Q: What does r2SCAN give for ordered ZnSe0.75S0.25 (No. 215)?
A: The enthalpy of formation is -0.88 eV atom⁻¹.